Calculated properties

Crystal & Symmetry & Case & Functional & Result \\
\hline
HfMoTiN3 & Imm2 & +3% biaxial strain in the (001) plane, other dimensions held & DFT (PBE) & mean NN distance 2.192 Å; minimum first-shell coordination distance d_min of Mo 2.186 Å; maximum first-shell bond length around molybdenum 2.365 Å \\
AlTaO4 & Cmmm & +2% biaxial strain in the (100) plane, other dimensions held & DFT (PBE) & mean NN distance 1.988 Å; minimum first-shell coordination distance d_min of Al 1.963 Å; maximum first-shell bond length around aluminum 2.040 Å \\
O2Ti & Pbcn & in the GeO2 lattice & DFT (PBEsol) & mean NN distance 1.831 Å; average nearest-neighbor distance at the 6-coordinate Ti site 1.910 Å \\
NiO & - & two-dimensional structure, uniaxial strain of +1.6% in the sheet plane, transverse to the shortest primitive vector & DFT (PBE) & mean NN distance 1.925 Å; vertical distance between the top and bottom atoms 0.000 Å; minimum first-shell coordination distance d_min of O 1.925 Å; maximum first-shell bond length around oxygen 1.925 Å; transverse in-plane strain ε_trans -0.838 % \\
spinel MnO4Rh2 & - & +2.25% [001]/[110] shear strain & DFT (PBE) & mean NN distance 2.051 Å; minimum first-shell coordination distance d_min of O 2.040 Å; maximum first-shell bond length around oxygen 2.073 Å \\
In2Ga2SSe3 & - & sheet, +1.2% biaxial strain in its plane & DFT (r2SCAN) & mean NN distance 2.528 Å; vertical distance between the top and bottom atoms 5.069 Å; minimum first-shell coordination distance d_min of Ga 2.510 Å; maximum first-shell bond length around gallium 2.625 Å \\
Pt2STe & - & two-dimensional structure, uniaxially strained by +0.5% along a shortest lattice vector & DFT (PBEsol) & mean NN distance 2.450 Å; vertical distance between the top and bottom atoms 3.866 Å; minimum first-shell coordination distance d_min of Te 2.577 Å; maximum first-shell bond length around tellurium 2.578 Å; transverse in-plane strain ε_trans -0.304 % \\
MoNbS4 & - & two-dimensional structure & DFT (PBE) & mean NN distance 2.438 Å; vertical distance between the top and bottom atoms 3.155 Å; unit-cell parameter a 3.264 Å; b 11.33 Å; average nearest-neighbor distance at the 6-coordinate Nb site 2.469 Å \\
Au4O3S3 & C2 & +3% equibiaxial strain in (001), other strain components zero & DFT (LDA) & mean NN distance 2.113 Å; minimum first-shell coordination distance d_min of Au 2.003 Å; maximum first-shell bond length around gold 2.370 Å \\
AgNaO & P-42m & in the InAgO lattice & DFT (PBE) & mean NN distance 2.154 Å; average nearest-neighbor distance at the 2-coordinate Na site 2.257 Å \\
Al13CdCo2 & Amm2 & +1% equibiaxial strain in (001), other strain components zero & DFT (PBE) & mean NN distance 2.551 Å; minimum first-shell coordination distance d_min of Co 2.420 Å; maximum first-shell bond length around cobalt 2.804 Å \\
Cd3Se4Zn & P3m1 & under uniaxial strain of +4.5% in the [11-20] direction, other dimensions fixed & DFT (PBEsol) & mean NN distance 2.584 Å; minimum first-shell coordination distance d_min of Cd 2.637 Å; maximum first-shell bond length around cadmium 2.661 Å \\